Computed values

crystal; symmetry; system; theory; remark; result; experiment
ordered Mg0.75Cd0.25O; No. 12; -; MACE-MPA-0 (machine-learned potential); -; average volume per atom 11 Å^3/atom; -
AgPt3Au2; C2; -; r²SCAN; -; calculated electronic band gap 0.0 eV; -
tungsten difluoride dioxide (WO2F2); No. 26; (100) biaxial strain, ε = -2%; rev-vdW-DF2; -; "strain energy per atom 11.78 meV per atom; avg. in-plane stress (+ = tension) -4.680 GPa"; -
In4Se3S; P3m1; -; rev-vdW-DF2; doubtful: the gap is so narrow that the bands may be inverted; electron effective mass 0.06 m_0; -
magnesium nickel oxide MgNiO2; No. 166; (0001) biaxial strain, ε = -1.2%; GGA-PBEsol; -; ε_zz (z normal to the (0001) plane) 0.974 %; -
corundum-type In2O3; R-3c; +3% shear strain between [1-100] and [0001]; HSE06@PBE; -; calculated lowest direct bandgap 2.668 eV; unstrained In2O3 (Ia-3): band gap = 2.7 eV
ordered Si0.5Ge0.5; No. 160; -; GGA-PBE; -; average volume per atom 22 Å^3/atom; -
calcium cobalt germanide CaCoGe2; No. 71; -; GGA-PBE; -; "lattice parameter along the a axis 4.278 Å; b-axis lattice constant 8.726 Å; unit-cell parameter c 15.68 Å"; -